Simulation summary

gaseous Mo(NtBu)⁻, quartet, anion of: (tert-butylimido)molybdenum by r2SCAN-D4//ωB97X-D3(BJ) => sextet–quartet electronic energy gap, E(sextet) − E(quartet) -0.01 eV
gaseous OsCl, name: osmium monochloride by B2GP-PLYP-D3(BJ)//ωB97X-D3(BJ) => sextet–quartet electronic energy gap, E(sextet) − E(quartet) 0.27 eV
gaseous WS⁻, quartet, anion of: tungsten monosulfide by r2SCAN-D4//ωB97X-D3(BJ) (remark: a ground state's spin is unsure) => sextet–quartet electronic energy gap, E(sextet) − E(quartet) -0.14 eV
gaseous Mo(CO)(N2)⁻, quartet, anion of: carbonyl(dinitrogen)molybdenum by PBE0-D3(BJ)//ωB97X-D3(BJ) (remark: a ground state's spin is unsure) => sextet–quartet electronic energy gap, E(sextet) − E(quartet) 0.50 eV
gaseous RuClBr3⁻, quartet, anion of: tribromochlororuthenium by PBE0-D3(BJ)//ωB97X-D3(BJ) (remark: a ground state's spin is unsure) => sextet–quartet electronic energy gap, E(sextet) − E(quartet) 0.03 eV, ΔE_el(quartet → doublet) 0.39 eV
gaseous ReF3⁻, quartet, anion of: rhenium trifluoride by B2GP-PLYP-D3(BJ)//ωB97X-D3(BJ) => sextet–quartet electronic energy gap, E(sextet) − E(quartet) 0.39 eV
gaseous OsBr, name: osmium monobromide by B2GP-PLYP-D3(BJ)//ωB97X-D3(BJ) => sextet–quartet electronic energy gap, E(sextet) − E(quartet) 0.25 eV
gaseous RuCl4⁻, quartet, anion of: ruthenium tetrachloride by ωB97M-V//ωB97X-D3(BJ) => sextet–quartet electronic energy gap, E(sextet) − E(quartet) 0.25 eV, ΔE_el(quartet → doublet) 0.40 eV